{"formula": "InGaZnO4 in a low-density amorphous state at 4.75 g/cm³", "case": "In atom (with a share of the trapped electrons; neighbours O at 2.15, 2.25, 2.50 and 2.52 Å; nearest metal Zn at 2.70 Å; 2.47 Å from the defect) at an O vacancy holding one H (charge -1; as H on metal; the missing O was bonded to 1 In, 1 Ga and 1 Zn; nearest metals Zn at 1.6 Å, Ga at 2.0 Å, In at 2.5 Å, Ga at 3.2 Å and Zn at 3.7 Å)", "xc": "LAK ΔSCF on r2SCAN geometries", "remark": "not checked against measurements; a learned potential made the glass; metals trap two of the electrons, and in HSE06 such forms are almost never as stable as charge +1; without the cell's charged background, about 0.2 eV higher per unit of positive charge", "In 3d XPS binding energy shift vs. the mean over In atoms in the defect-free film [eV]": -0.44}
{"formula": "amorphous In-Ga-Zn oxide (In:Ga:Zn = 3:1:2)", "case": "In atom (with a share of the trapped electrons; neighbours O at 2.19, 2.20 and 2.21 Å; nearest metal Zn at 2.75 Å; 1.45 Å from the defect) at an O vacancy (charge 0; the missing O was bonded to 1 In, 1 Ga and 2 Zn; nearest metals In at 1.4 Å, Zn at 1.8 Å, Zn at 2.6 Å, Ga at 3.0 Å and Ga at 3.6 Å)", "xc": "HSE06 ΔSCF on r2SCAN geometries", "remark": "not checked against measurements; a learned potential made the glass", "In 3d XPS binding energy shift vs. the mean over In atoms in the defect-free film [eV]": -0.27}